CdTe, doped with 10^18.3 cm⁻³ Li, grown at 1000 °C with anion share 0 by our DFT code (r²SCAN) → common logarithm of the number of holes per cubic centimeter 17.74, log10 of the compensating charge concentration in cm⁻³ 17.8, log₁₀ of the solubility C_sol in cm⁻³ 21.39, supersaturation Δμ -0.665 eV
crystal of MoSe₂ with niobium doping of 10^15.3 per cm³, thermally annealed at 650 °C following 675 °C growth at anion share 0.6 under hydrogen at 10^−0.5 bar by VASP (PBEsol with hybrid band edges) → common logarithm of the number of holes per cubic centimeter 15.27, EA − EV 0.147 eV, log₁₀ of the solubility C_sol in cm⁻³ 20.66, supersaturation Δμ -1.52 eV
crystal of SnS with sodium doping of 10^20.4 per cm³, thermally annealed at 275 °C following 300 °C growth at anion share 1 under hydrogen at 10^−2.5 bar by VASP (PBEsol with hybrid band edges) (remark: hydrogen from H2 or its compound with the anion, whichever gives it the lower chemical potential) → common logarithm of the number of holes per cubic centimeter 20.40, log₁₀ of the solubility C_sol in cm⁻³ 19.70
Al-doped 4H-SiC (10^17.9 cm⁻³) grown at 1750 °C with an anion share of 0.8 by HSE06 defect energies in mass action → common logarithm of the number of holes per cubic centimeter 16.98, log10 of the compensating charge concentration in cm⁻³ 12.47, log₁₀ of the solubility C_sol in cm⁻³ 19.69, supersaturation Δμ -1.31 eV
aluminum-doped 4H-SiC with a doping concentration of 10^17.6 cm⁻³, annealed at 1200 °C after growth at 1400 °C, an anion share of 1 and a hydrogen pressure of 10^−1 bar by HSE06 defect energies in mass action (remark: hydrogen from H2 or its compound with the anion, whichever gives it the lower chemical potential) → common logarithm of the number of holes per cubic centimeter 16.78, supersaturation Δμ -0.940 eV
ZnTe, doped with 10^20.7 cm⁻³ Cu and 10^20.53 cm⁻³ In, grown at 1000 °C with anion share 1 by HSE (33% exchange) defect energies with mass action → common logarithm of the number of holes per cubic centimeter 20.00, log10 of the compensating charge concentration in cm⁻³ 20.13, log₁₀ of the solubility C_sol in cm⁻³ 20.81, supersaturation Δμ -0.0578 eV
cubic BN, doped with 10^18.5 cm⁻³ Be, grown at 1700 °C with anion share 1 by our DFT code (r²SCAN) → common logarithm of the number of holes per cubic centimeter 17.82, log₁₀ of the solubility C_sol in cm⁻³ 19.79, supersaturation Δμ -1.01 eV
AlAs:Be (40% GaAs, [Be] = 10^18.43 cm⁻³, growth temperature 900 °C, anion share 0.8) by VASP (PBEsol with hybrid band edges) → common logarithm of the number of holes per cubic centimeter 18.21, supersaturation Δμ -0.596 eV